Calculated properties

DFT (PBEsol) predicts that randomly placed F atoms on Co sites in CoSi2 (Fm-3m) (5.8 per 100 lattice sites, or 17% of the Co sites) (remark: many defects may have changed form on relaxing; not fully relaxed) has a typical distance from F to the nearest F of 4.57 Å, a typical distance from F to the nearest Co of 2.86 Å, a typical distance from F to the nearest Si of 1.82 Å, a typical distance from Co to the nearest Co of 3.72 Å, a typical distance from Co to the nearest Si of 2.23 Å and a typical distance from Si to the nearest Si of 2.52 Å.